Simulation summary

Crystal	Case	Theory	Remark	Result
cyclo[CCCHCHCH]* → CHCHCHCC* on Al-terminated RuAl(100)	-	RPBE//rev-vdW-DF2	not checked against measurements	reaction energy (each species adsorbed separately) 1.35 eV
reaction Ru(tmm)* → Ru(CH2C(CH)CH2)* + H* on Ru/Si-terminated CsCl-type RuSi(110)	tmm: trimethylenemethane	optB88-vdW//rev-vdW-DF2	this method puts whole depositions too far uphill	reaction energy (each species adsorbed separately) 0.36 eV
H-transfer step from adsorbed CH$_{2}$C(O)CHC(CH$_{2}$)O to the Rh(211) surface, CH$_{2}$C(O)CHC(CH$_{2}$)O* → CH$_{2}$C(O)CHC(CH)O* + H*	-	optB88-vdW//rev-vdW-DF2	not checked against measurements	reaction energy (each species adsorbed separately) 0.03 eV
the reaction TiH(NH2)* → TiH* + NH2* on N/Ti-terminated TiN(100)	-	rev-vdW-DF2	this method puts whole depositions too far uphill	reaction energy (each species adsorbed separately) 1.90 eV
reaction Si2H6* → 2 SiH3* on Si-terminated C54-TiSi2(111)	-	optB88-vdW//rev-vdW-DF2	not checked against measurements	reaction energy (each species adsorbed separately) -0.30 eV
surface reaction CH$_{3}$CH(CH$_{3}$)NCH* + O* ⟶ CH$_{3}$CH(CH$_{3}$)NC* + OH* on the Ni(111) slab	-	RPBE//rev-vdW-DF2	not checked against measurements	reaction energy (each species adsorbed separately) -0.24 eV
surface reaction CH$_{3}$C(CH$_{2}$)CH$_{3}$* + O* ⟶ CH$_{3}$C(CH$_{2}$)CH$_{2}$* + OH* on the W(110) slab	-	optB88-vdW//rev-vdW-DF2	not checked against measurements	reaction energy (each species adsorbed separately) 0.51 eV
decomposition of chemisorbed or physisorbed Al(C$_{2}$H$_{5}$)F$_{2}$ to surface-bound Al(C$_{2}$H$_{5}$)F and F on Al/Ir-terminated IrAl(110)	-	RPBE//rev-vdW-DF2	this method puts whole depositions too far uphill	reaction energy (each species adsorbed separately) 0.61 eV
the reaction SiH3CH2CHCH2* → CH2CHCH2* + SiH3* on Si-terminated CoSi2(111)	-	r2SCAN+rVV10//rev-vdW-DF2	not checked against measurements	reaction energy (each species adsorbed separately) -0.94 eV
otherwise H-covered Si(001)-2×1, with its top layer of Ge	reaction SnH2* → Sn* + H2(g) (elimination from an adsorbed fragment; the group's H leaves with one of its own H atoms) bridging neighbouring atoms of two dimers in one row (Ge and Ge), 2.36 nm² cell	RPBE//r2SCAN+rVV10	not checked against measurements	reaction energy (to the separated products) 0.10 eV; reaction energy (to the adsorbed products, before desorption) 0.18 eV; desorption energy of the gaseous product -0.08 eV
clean Ru(0001) surface	reaction Ru(chd)(CO)3 → Ru(chd)(CO)3* (between the inhibitors; Ru(chd)(CO)3 = tricarbonyl(1,3-cyclohexadiene)ruthenium) at a full inhibitor layer of butanal (bound by butanal → C4H7O* + ½ H2; 3.8 per nm²), less one molecule per cell,, 1.57 nm² cell	optB88-vdW//r2SCAN+rVV10	not checked against measurements; the inhibitors move aside, over an unknown barrier	reaction energy (from the separated reactants to the adsorbed products) -2.58 eV
H-transfer step from adsorbed Co(C$_{2}$H$_{5}$)Cl to the Co(0001) surface, Co(C$_{2}$H$_{5}$)Cl* → Co(C$_{2}$H$_{4}$)Cl* + H*	-	optB88-vdW//rev-vdW-DF2	this method puts whole depositions too far uphill	reaction energy (each species adsorbed separately) -0.31 eV
elementary step SiCl$_{2}$F$_{2}$* → SiClF$_{2}$* + Cl* on the Si-terminated (011) surface of PtSi (axes b < a < c)	-	optB88-vdW//rev-vdW-DF2	not checked against measurements	reaction energy (each species adsorbed separately) -1.29 eV
SiOCH model surface of methylated a-SiO$_{2}$ (2.8 Si-CH$_{3}$/nm², 1.4 OH/nm²)	reaction [C4H6O2]H* + RuO4 → [C4H6O2]ORuO2(OH)* at a full inhibitor layer of butanoic acid (bound by nPrCOOH + OH* → C4H7O2* + H2O; 0.7 per nm²), 1.45 nm² cell	HSE06-D3(BJ)//r2SCAN+rVV10	not checked against measurements; one patch of a glass that a learned potential made; the slab may have a lower form	reaction energy (from the separated reactants to the adsorbed products) -1.80 eV
loss of the last ligand from Al(N(CH$_{3}$)$_{3}$)* to form Al* and N(CH$_{3}$)$_{3}$* on Cu(111)	-	rev-vdW-DF2	this method puts whole depositions too far uphill	reaction energy (each species adsorbed separately) 0.40 eV
borophosphosilicate glass with three B and two P to 14 Si (modelled as Si28B6P4O75)	reaction Si-O + H2 → Si-H + H-O of one molecule with one Si-O bond, at one 1.6 Å bond picked for a low transition state, with the attacked Si bonded to 4 O, and the leaving O to 2 Si at an angle of 149° to the bond	rev-vdW-DF2 on r2SCAN+rVV10 geometries	the same calculation in r2SCAN+rVV10 missed its lab check on reaction energies; the glass is a bond-switching model	reaction energy (from the free gas and the empty glass, negative if favourable) 0.93 eV